Simulation summary

Co₃Ni₃Pt(0001) surface (space group P6₃/m), 10.2 Å film by HSEsol => density of states N(E) averaged over approximately EF ± 0.2 eV 0.259 states/eV per atom, spin polarisation near the Fermi level -12.22 %, largest local spin magnetic moment μ_spin 2.332 μB